First-principles data

According to r²SCAN, the (1 1 0) facet of Tl₂Hg₄Zn₃Sn₃O₁₆ (P2) (remark: may be polar) has a surface energy of 0.8 J/m².
According to r²SCAN, the (213̄0) facet of Y₃NiIr₂Al₃ (P6̄2m) (spin-paired calculation) has a surface energy of 1.5 J/m².
At the r²SCAN level, the (331) surface of Er2RuIr (Fm-3m) shows a surface energy of 2.0 J/m².
At the r²SCAN level, the (1 0 0) facet of LaYScAlO₆ (Pc) shows a surface energy of 1.5 J/m².
At the r²SCAN level, the (1 0 0) facet of rocksalt ZrN (Fm3̄m) shows a surface energy of 1.6 J/m².
At the r²SCAN level, the (101̄7) facet of TiW₂B₆ (R3̄m) shows a surface energy of 2.6 J/m².
According to r²SCAN, the (100) surface of ZnGa2GeP4 (P-42m) has a surface energy of 1.2 J/m².
At the r²SCAN level, the (1 0 0) facet of MnFeCoRh (F4̄3m) shows a surface energy of 2.4 J/m².
According to r²SCAN, the (1 1 1) facet of C15 ErPt₂ has a surface energy of 1.7 J/m².
At the r²SCAN level, the (1 0 1) facet of Zr₃P (P4₂/n) shows a surface energy of 1.9 J/m².
At the r²SCAN level, the (101̄2) facet of Ta₃CoB₅ (R32) (spin-paired calculation) shows a surface energy of 3.0 J/m².
At the r2SCAN+rVV10 level, the (3 3 1) facet of NaCl-type HgO (remark: perhaps lowered by a distortion) shows a surface energy of 0.5 J/m².
At the r²SCAN level, the (0 0 1) facet of PbZn₈Sn₃O₁₆ (P2) (remark: may be polar) shows a surface energy of 1.2 J/m².
According to r²SCAN, the (2 0 1) facet of L10 CoNi has a surface energy of 2.5 J/m².
At the r²SCAN level, the (1 1 1) facet of SrBeSiO₄ (P4₁22) (remark: may be polar) shows a surface energy of 1.1 J/m².
According to r²SCAN, the (1 3 1) facet of ZrNi₂Be₃ (Cmmm) (spin-paired calculation) has a surface energy of 2.4 J/m².